First-principles data

Compound	Space group	lab value	Theory	Debye temperature from elastic constants [K]
BaSO4	Cmcm	-	DFT (PBEsol)	275.1
Li<sub>2</sub>TaNbO<sub>6</sub>	R-3	-	DFT-LDA	618.3
ZrNbC<sub>2</sub>	P4/mmm	-	DFT (PBE)	739.4
LiScO<sub>2</sub>	R-3m	-	MACE-MPA-0 (machine-learned potential)	674.3
CuInW<sub>2</sub>O<sub>8</sub>	P2	-	DFT (PBE)	348.2
GaAlSb<sub>2</sub>	R3m	-	DFT-LDA	279.9
wurtzite AlN	-	Debye temperature 903 K (hexagonal, from elastic constants, from single-crystal elastic constants)	DFT-LDA	942.6
CdMnTe<sub>2</sub>	C2/m	-	MACE-MPA-0 (machine-learned potential)	188.0